Calculated properties

According to r2SCAN, Cl on C's site next to Si on C's site in 4H-SiC (space group P63mc) (4H polytype, charge +3, C1 symmetry, local vibrational mode: the highest of 2, in a phonon gap) has an angle of the motion from the c axis (for the defect's Si) of 43 degrees.